First-principles data

Q: What does transition-state theory with Eckart tunneling on ωB97M-V//ωB97X-D3(BJ) give for the ligand-exchange pathway from HfH2(CH3O)2 + SiH4 to HfH3(CH3O) + SiH3OCH3 in the gas phase (remark: not checked against measurements)?
A: The high-pressure-limit log₁₀(reaction efficiency per collision) at 100 °C is -16.5, the high-pressure-limit log₁₀(reaction efficiency per collision) at 200 °C is -12.9, the high-pressure-limit log₁₀(reaction efficiency per collision) at 300 °C is -10.9 and the high-pressure-limit log₁₀(reaction efficiency per collision) at 400 °C is -9.9.

Q: What does transition-state theory with Eckart tunneling on ωB97M-V//ωB97X-D3(BJ) give for the gas-phase protolysis SiCl4 + CH3SH → SiCl3SCH3 + HCl (remark: this method missed its lab check on rates)?
A: The high-pressure-limit log₁₀(reaction efficiency per collision) at 100 °C is -23.2, the high-pressure-limit log₁₀(reaction efficiency per collision) at 200 °C is -19.3, the high-pressure-limit log₁₀(reaction efficiency per collision) at 300 °C is -16.7 and the high-pressure-limit log₁₀(reaction efficiency per collision) at 400 °C is -14.9.

Q: What does transition-state theory with Eckart tunneling on ωB97M-V//ωB97X-D3(BJ) give for the gas-phase ligand exchange Ir(acac)(cod) + SiH(CH3)3 → IrH(cod) + Si(CH3)3(OC(CH3)(CHC(CH3)(O))) (acac: acetylacetonate, cod: 1,5-cyclooctadiene) (remark: not checked against measurements; one step's saddle wasn't found in DFT)?
A: The high-pressure-limit log₁₀(reaction efficiency per collision) at 100 °C is -19.3, the high-pressure-limit log₁₀(reaction efficiency per collision) at 200 °C is -16.7, the high-pressure-limit log₁₀(reaction efficiency per collision) at 300 °C is -14.9 and the high-pressure-limit log₁₀(reaction efficiency per collision) at 400 °C is -13.7.

Q: What does transition-state theory with Eckart tunneling on ωB97M-V//ωB97X-D3(BJ) give for SiH(CH3)3 + HBr → SiBr(CH3)3 + H2 (gas-phase protonolysis) (remark: this method missed its lab check on rates)?
A: The high-pressure-limit log₁₀(reaction efficiency per collision) at 100 °C is -20.3, the high-pressure-limit log₁₀(reaction efficiency per collision) at 200 °C is -16.8, the high-pressure-limit log₁₀(reaction efficiency per collision) at 300 °C is -14.5 and the high-pressure-limit log₁₀(reaction efficiency per collision) at 400 °C is -12.8.

Q: What does transition-state theory with Eckart tunneling on ωB97M-V//ωB97X-D3(BJ) give for the gas-phase reaction of Sb(N(CH3)2)3 with CH3 to form Sb(CH3NCH2)(N(CH3)2)2 and CH4?
A: The high-pressure-limit log₁₀(reaction efficiency per collision) at 100 °C is -8.0, the high-pressure-limit log₁₀(reaction efficiency per collision) at 200 °C is -7.3, the high-pressure-limit log₁₀(reaction efficiency per collision) at 300 °C is -6.7 and the high-pressure-limit log₁₀(reaction efficiency per collision) at 400 °C is -6.3.

Q: What does transition-state theory with Eckart tunneling on ωB97M-V//ωB97X-D3(BJ) give for the gas-phase reaction Hf(CH3CH(CH3)O)4 + SiH3NHSiH3 → Hf(CH3CH(CH3)O)3(N(SiH3)2) + CH3CH(CH3)OH (second reactant: a molecular model of an imide bridge; surface modeled: silicon nitride) (remark: not checked against measurements; overstated, as the saddle lies below the reactants)?
A: The high-pressure-limit log₁₀(reaction efficiency per collision) at 100 °C is -8.4, the high-pressure-limit log₁₀(reaction efficiency per collision) at 200 °C is -8.4, the high-pressure-limit log₁₀(reaction efficiency per collision) at 300 °C is -8.3 and the high-pressure-limit log₁₀(reaction efficiency per collision) at 400 °C is -8.2.

Q: What does transition-state theory with Eckart tunneling on ωB97M-V//ωB97X-D3(BJ) give for Mo(N(CH3)2)4 + Si2H6 → Mo(N(CH3)2)3(SiH3) + SiH3N(CH3)2 (silylation, gas phase) (remark: not checked against measurements; needs a change of spin, so may be far slower; another path may be far faster)?
A: The base-10 logarithm of the high-pressure-limit probability of reaction per collision on the singlet potential energy surface at 100 °C is -16.6, the base-10 logarithm of the high-pressure-limit probability of reaction per collision on the singlet potential energy surface at 200 °C is -14.4, the base-10 logarithm of the high-pressure-limit probability of reaction per collision on the singlet potential energy surface at 300 °C is -13.0 and the base-10 logarithm of the high-pressure-limit probability of reaction per collision on the singlet potential energy surface at 400 °C is -12.0.

Task: estimate the transition-state theory with Eckart tunneling on ωB97M-V//ωB97X-D3(BJ) result for the gas-phase abstraction reaction of O atoms with Zn(C2H5)2 to give Zn(CH3CH)(C2H5) and OH (remark: in ωB97M-V at 300 °C it's limited by collisions, so only an upper bound; overstated, as the saddle lies below the reactants; the pair may be trapped as a complex).
Answer: high-pressure-limit log₁₀(reaction efficiency per collision) at 100 °C 0.0, high-pressure-limit log₁₀(reaction efficiency per collision) at 200 °C 0.0, high-pressure-limit log₁₀(reaction efficiency per collision) at 300 °C 0.0 and high-pressure-limit log₁₀(reaction efficiency per collision) at 400 °C 0.0

Q: What does transition-state theory with Eckart tunneling on ωB97M-V//ωB97X-D3(BJ) give for the gas-phase protolysis ReF6 + H2O2 → Re(OOH)F5 + HF (remark: this method missed its lab check on rates; strong spin-orbit coupling is left out)?
A: The high-pressure-limit log₁₀(reaction efficiency per collision) at 100 °C is -13.3, the high-pressure-limit log₁₀(reaction efficiency per collision) at 200 °C is -11.5, the high-pressure-limit log₁₀(reaction efficiency per collision) at 300 °C is -10.4 and the high-pressure-limit log₁₀(reaction efficiency per collision) at 400 °C is -9.5.

Task: estimate the transition-state theory with Eckart tunneling on ωB97M-V//ωB97X-D3(BJ) result for Hf(OH)Cl3 + H2O → Hf(OH)2Cl2 + HCl (gas-phase protonolysis) (remark: this method missed its lab check on rates).
Answer: high-pressure-limit log₁₀(reaction efficiency per collision) at 100 °C -6.3, high-pressure-limit log₁₀(reaction efficiency per collision) at 200 °C -5.7, high-pressure-limit log₁₀(reaction efficiency per collision) at 300 °C -5.3 and high-pressure-limit log₁₀(reaction efficiency per collision) at 400 °C -5.0

Task: estimate the transition-state theory with Eckart tunneling on ωB97M-V//ωB97X-D3(BJ) result for B(CH3)2(OH) + H2O → B(CH3)(OH)2 + CH4 (gas-phase protonolysis) (remark: this method missed its lab check on rates).
Answer: high-pressure-limit log₁₀(reaction efficiency per collision) at 100 °C -21.5, high-pressure-limit log₁₀(reaction efficiency per collision) at 200 °C -18.1, high-pressure-limit log₁₀(reaction efficiency per collision) at 300 °C -15.7 and high-pressure-limit log₁₀(reaction efficiency per collision) at 400 °C -14.0

Q: What does transition-state theory with Eckart tunneling on ωB97M-V//ωB97X-D3(BJ) give for the gas-phase protolysis PtF6 + CH3C(O)OH → Pt(CH3C(O)O)F5 + HF (remark: this method missed its lab check on rates; overstated, as the saddle lies below the reactants; strong spin-orbit coupling is left out)?
A: The high-pressure-limit log₁₀(reaction efficiency per collision) at 100 °C is -0.5, the high-pressure-limit log₁₀(reaction efficiency per collision) at 200 °C is -1.0, the high-pressure-limit log₁₀(reaction efficiency per collision) at 300 °C is -1.3 and the high-pressure-limit log₁₀(reaction efficiency per collision) at 400 °C is -1.6.

Task: estimate the transition-state theory with Eckart tunneling on ωB97M-V//ωB97X-D3(BJ) result for the gas-phase ligand exchange Sc(acac)3 + BH3 → ScH(acac)2 + BH2OC(CH3)(CHC(CH3)(O)) (acac: acetylacetonate) (remark: not checked against measurements).
Answer: high-pressure-limit log₁₀(reaction efficiency per collision) at 100 °C -18.7, high-pressure-limit log₁₀(reaction efficiency per collision) at 200 °C -15.8, high-pressure-limit log₁₀(reaction efficiency per collision) at 300 °C -14.0 and high-pressure-limit log₁₀(reaction efficiency per collision) at 400 °C -12.6

Task: estimate the transition-state theory with Eckart tunneling on ωB97M-V//ωB97X-D3(BJ) result for the gas-phase abstraction TiCpCl3 + SiCl3 → TiCpCl2 + SiCl4 (remark: not checked against measurements; overstated, as the saddle lies below the reactants).
Answer: high-pressure-limit log₁₀(reaction efficiency per collision) at 100 °C -5.0, high-pressure-limit log₁₀(reaction efficiency per collision) at 200 °C -5.4, high-pressure-limit log₁₀(reaction efficiency per collision) at 300 °C -5.8 and high-pressure-limit log₁₀(reaction efficiency per collision) at 400 °C -6.0

Task: estimate the transition-state theory with Eckart tunneling on ωB97M-V//ωB97X-D3(BJ) result for Si(OCH3)2(OH)2 + H2O → Si(OCH3)(OH)3 + CH3OH (gas-phase protonolysis) (remark: this method missed its lab check on rates).
Answer: high-pressure-limit log₁₀(reaction efficiency per collision) at 100 °C -16.7, high-pressure-limit log₁₀(reaction efficiency per collision) at 200 °C -14.4, high-pressure-limit log₁₀(reaction efficiency per collision) at 300 °C -12.9 and high-pressure-limit log₁₀(reaction efficiency per collision) at 400 °C -11.8